Calculated properties

Within r2SCAN+U shifted to the HSE06 gap, SrV₁₀O₁₅ [Cmce, No. 64] is found to have a zero-frequency electronic refractive index of 2.54, an ion-clamped dielectric constant of 6.43, a n at 589 nm of 3.12, a long-wavelength birefringence of 0.290, a birefringence at 589 nm of 0.484 and a lowest photon energy with direct absorption coefficient α_dir ≥ 1 μm⁻¹ of 1.84 eV.

Within DFT-r2SCAN, CaRuSb₂ [P4/nmm, No. 129] is found to have a Ca 3d partial density of states at the Fermi level per eV per Ca atom of 0.22, a Ru 4d partial density of states at the Fermi level per eV per Ru atom of 0.63, a Sb 5s partial density of states at the Fermi level per eV per Sb atom of 0.039 and a Sb 5p partial density of states at the Fermi level per eV per Sb atom of 0.34.